Simulation summary

formula	space group	system	functional	remark	result
ordered Mg0.75Zn0.25O	Pm-3m	(001) biaxial strain, ε_∥ = +2%, ε_⊥ = 0	DFT-PBE	without LO-TO splitting	highest zone-center phonon frequency 498 cm⁻¹
ordered Ni3Ge0.5Si0.5	P4/mmm	-	DFT-PBE	doubtful	density of states within about 0.2 eV of the Fermi level 0.490 states/eV per atom
Nb3Mo3CoAg intermetallic	R3	-0.75% equibiaxial strain in (0001)	MACE-MPA-0 (machine-learned potential)	-	energy relative to the unstrained cell 1.352 meV/atom; mean in-plane stress, positive in tension -1.780 GPa
ordered Hf0.5Ti0.5VSi4	Cm	-	SevenNet-0 (machine-learned potential)	doubtful: it relaxed to a cell whose proportions differ from the given one's by over 8%	formation energy -0.47 eV per atom